Computed values

| Compound | Symmetry | Method | Band center of the strongest IR absorption [1/cm] | Band strength A of the most intense IR absorption [km/mol] | IR intensity summed over all modes [km/mol] | Maximum polar-mode LO frequency ωLO [1/cm] |
|---|---|---|---|---|---|---|
| Sr3InP3 | No. 62 | r²SCAN+rVV10 and r²SCAN | 222 | 658 | 3420 | 317 |
| VO2 | No. 61 | r²SCAN+U and HSE06 | 289 | 756 | 4885 | 893 |
| Al2Te5 | No. 12 | r²SCAN+rVV10 and r²SCAN | 70 | 655 | 2220 | 366 |
| CaCo3(CO3)4 | P1 | r²SCAN+U and HSE06 | 1412 | 5070 | 16321 | 1607 |
| Ca4BiNTe | No. 63 | r²SCAN+rVV10 and r²SCAN | 373 | 1405 | 5229 | 440 |
| C2H5N3NaO4PS | P-1 | r²SCAN+rVV10 and r²SCAN | 3016 | 3042 | 17733 | 3594 |
| MgHgZn2Se4 | No. 121 | r²SCAN+rVV10 and r²SCAN | 282 | 422 | 1642 | 329 |
| La2ZnIrO6 | P21/c | PBEsol+U | 559 | 1073 | 8685 | 633 |
| YCu2ScO2Se2 | No. 99 | DFT (r2SCAN) | 366 | 3386 | 6327 | 594 |
| La3YV4O16 | No. 21 | DFT (r2SCAN) | 777 | 5662 | 23961 | 947 |
| KFe(HPO3)2 | No. 186 | r²SCAN+U and HSE06 | 1033 | 2881 | 8523 | 2561 |
| MnPt3O8 | No. 166 | r²SCAN+rVV10 and HSE06 | 493 | 5094 | 7792 | 667 |